{"formula": "MgO₁₀Ti₅", "sg": "P2₁/m", "xc": "DFT-r2SCAN", "mass per unit volume [g/cc]": 3.83, "formation energy ΔEcp relative to the most competing phases [meV per atom]": -1, "cohesive energy Ec [eV/atom]": 6.61, "total DOS at the Fermi energy [per eV per atom]": 0.16}
{"formula": "N₂ScTa", "sg": "P6₃/mmc", "xc": "DFT-r2SCAN", "mass per unit volume [g/cc]": 9.84, "formation energy ΔEcp relative to the most competing phases [meV per atom]": -77, "cohesive energy Ec [eV/atom]": 7.23, "total DOS at the Fermi energy [per eV per atom]": 0.01}
{"formula": "Sr2Zn3O5", "sg": "Immm", "xc": "DFT-r2SCAN", "mass per unit volume [g/cc]": 5.80, "formation energy ΔEcp relative to the most competing phases [meV per atom]": 82, "cohesive energy Ec [eV/atom]": 4.32}
{"formula": "NbS₂", "sg": "P6̄2c", "xc": "r2SCAN+rVV10", "mass per unit volume [g/cc]": 4.24, "formation energy ΔEcp relative to the most competing phases [meV per atom]": 16, "cohesive energy Ec [eV/atom]": 5.52, "total DOS at the Fermi energy [per eV per atom]": 0.52, "experimental value": "NbS2 (phase not stated): cohesive energy = 5.68 eV per atom; NbS2 (rhombohedral, R3m): density = 4.4 g/cm³ (298 K)"}
{"formula": "NaLi2In3Rh4F24", "sg": "R-3", "xc": "DFT-r2SCAN", "mass per unit volume [g/cc]": 4.83, "formation energy ΔEcp relative to the most competing phases [meV per atom]": 12, "cohesive energy Ec [eV/atom]": 3.99}
{"formula": "O₃₆TeW₁₁", "sg": "P4mm", "xc": "DFT-HSE06", "mass per unit volume [g/cc]": 6.87}
{"formula": "CsKBa5Nb8O26", "sg": "Imm2", "xc": "DFT-r2SCAN", "mass per unit volume [g/cc]": 5.35, "cohesive energy Ec [eV/atom]": 6.39}
{"formula": "Al₂CaNd₂O₇", "sg": "I4/mmm", "xc": "DFT-HSE06", "mass per unit volume [g/cc]": 6.01, "formation energy ΔEcp relative to the most competing phases [meV per atom]": 25}